First-principles data

crystal	space group	functional	result
Ce2Rh3Ge5	Ibam	DFT (r2SCAN)	bare plasma frequency ωpl 1.84 eV; rms band velocity at the Fermi level 1.87 ×10⁵ m/s; λ × ρ0 30.8 ×10⁻¹⁶ Ω m²; plasma frequency along the direction where it is lowest 1.52 eV; largest principal plasma frequency 2.10 eV; ρλ product along the best axis 27.0 ×10⁻¹⁶ Ω m²
Sr2Rh3Ga	R-3m	DFT (r2SCAN)	bare plasma frequency ωpl 3.80 eV; rms band velocity at the Fermi level 5.14 ×10⁵ m/s; λ × ρ0 18.2 ×10⁻¹⁶ Ω m²; plasma frequency along the direction where it is lowest 3.68 eV; largest principal plasma frequency 4.04 eV; ρλ product along the best axis 17.7 ×10⁻¹⁶ Ω m²
SrCaPd2In4	Amm2	DFT (r2SCAN)	bare plasma frequency ωpl 4.27 eV; rms band velocity at the Fermi level 6.64 ×10⁵ m/s; λ × ρ0 19.3 ×10⁻¹⁶ Ω m²; plasma frequency along the direction where it is lowest 3.79 eV; largest principal plasma frequency 4.56 eV; ρλ product along the best axis 17.5 ×10⁻¹⁶ Ω m²
TbCrB4	Pbam	DFT (r2SCAN)	bare plasma frequency ωpl 0.83 eV; rms band velocity at the Fermi level 2.54 ×10⁵ m/s; λ × ρ0 189 ×10⁻¹⁶ Ω m²; plasma frequency along the direction where it is lowest 0.69 eV; largest principal plasma frequency 0.93 eV; ρλ product along the best axis 158 ×10⁻¹⁶ Ω m²
Sc3PSe2	Immm	DFT (r2SCAN)	bare plasma frequency ωpl 4.32 eV; rms band velocity at the Fermi level 5.74 ×10⁵ m/s; λ × ρ0 15.8 ×10⁻¹⁶ Ω m²; plasma frequency along the direction where it is lowest 2.90 eV; largest principal plasma frequency 5.25 eV; ρλ product along the best axis 11.5 ×10⁻¹⁶ Ω m²
Pa2O4F	R-3m	DFT (r2SCAN)	bare plasma frequency ωpl 1.34 eV; rms band velocity at the Fermi level 1.60 ×10⁵ m/s; λ × ρ0 45.5 ×10⁻¹⁶ Ω m²; plasma frequency along the direction where it is lowest 0.22 eV; largest principal plasma frequency 1.64 eV; ρλ product along the best axis 30.7 ×10⁻¹⁶ Ω m²
Ca2MnIr4Si3	P-4m2	DFT (r2SCAN)	bare plasma frequency ωpl 2.77 eV; rms band velocity at the Fermi level 3.99 ×10⁵ m/s; λ × ρ0 27.1 ×10⁻¹⁶ Ω m²; plasma frequency along the direction where it is lowest 2.58 eV; largest principal plasma frequency 3.11 eV; ρλ product along the best axis 23.1 ×10⁻¹⁶ Ω m²
MgTiPdZn	F-43m	DFT (r2SCAN)	bare plasma frequency ωpl 3.51 eV; rms band velocity at the Fermi level 3.45 ×10⁵ m/s; λ × ρ0 15.8 ×10⁻¹⁶ Ω m²
MnIBr4	C2/c	r²SCAN+U+rVV10	bare plasma frequency ωpl 1.08 eV; rms band velocity at the Fermi level 2.02 ×10⁵ m/s; λ × ρ0 92.0 ×10⁻¹⁶ Ω m²; plasma frequency along the direction where it is lowest 0.56 eV; largest principal plasma frequency 1.41 eV; ρλ product along the best axis 57.5 ×10⁻¹⁶ Ω m²
Y8CP3S4	R-3m	DFT (r2SCAN)	bare plasma frequency ωpl 4.27 eV; rms band velocity at the Fermi level 7.18 ×10⁵ m/s; λ × ρ0 20.2 ×10⁻¹⁶ Ω m²; plasma frequency along the direction where it is lowest 4.01 eV; largest principal plasma frequency 4.40 eV; ρλ product along the best axis 19.5 ×10⁻¹⁶ Ω m²
Hf2Cu2Ga3	Cmcm	DFT (r2SCAN)	bare plasma frequency ωpl 3.10 eV; rms band velocity at the Fermi level 5.23 ×10⁵ m/s; λ × ρ0 28.4 ×10⁻¹⁶ Ω m²; plasma frequency along the direction where it is lowest 2.43 eV; largest principal plasma frequency 3.93 eV; ρλ product along the best axis 18.5 ×10⁻¹⁶ Ω m²
Sc2Pt3CuSi4	P-4m2	DFT (r2SCAN)	bare plasma frequency ωpl 4.72 eV; rms band velocity at the Fermi level 5.61 ×10⁵ m/s; λ × ρ0 13.4 ×10⁻¹⁶ Ω m²; plasma frequency along the direction where it is lowest 4.53 eV; largest principal plasma frequency 4.81 eV; ρλ product along the best axis 13.2 ×10⁻¹⁶ Ω m²